First-principles data

compound	space group	method	density of states N(E) averaged over approximately E_F ± 0.4 eV [states/eV per atom]
ordered In2Se0.5S0.5	#164	rVV10	0.307
Pt12Ag3Sn	P4/mmm	DFT (PBEsol)	0.814